Calculated properties

With DD-RSH-CAM, we obtain for a P dopant on a Se site (PSe) in monoclinic As2Se3 (arsenic triselenide) (C2/m, monoclinic) (on the 4i site with 3 As neighbours at a mean 2.64 Å) a shortest P–Se separation, defect charge +1 of 2.31 Å, a Δr(P) from the lattice site, q = +1 of 0.81 Å, a shortest P–As separation, defect charge -1 of 2.37 Å and a Δr(P) from the lattice site, q = -1 of 0.24 Å.
Calculations on interstitial P in zinc-blende ZnSe (F-43m) with HSE06 hybrid DFT yield a shortest P–Se separation, defect charge +3 of 2.30 Å, a shortest P–Zn separation, defect charge +1 of 2.24 Å, a shortest P–Se separation, defect charge 0 of 2.20 Å and a shortest P–Zn separation, defect charge -1 of 2.25 Å.
With HSE06 hybrid DFT, we obtain for P in an interstitial position (P(i)) in hexagonal cadmium selenide (remark: this charge state isn't settled) a shortest P–Se separation, defect charge +3 of 2.31 Å, a shortest P–Se separation, defect charge +1 of 2.32 Å, a shortest P–Se separation, defect charge 0 of 2.20 Å and a shortest P–Se separation, defect charge -1 of 2.26 Å.
With HSE06 hybrid DFT, we obtain for P in an interstitial position (P(i)) in 2H-tungsten diselenide (P6_3/mmc, hexagonal) a shortest P–Se separation, defect charge 0 of 2.08 Å and a shortest P–Se separation, defect charge -1 of 2.05 Å.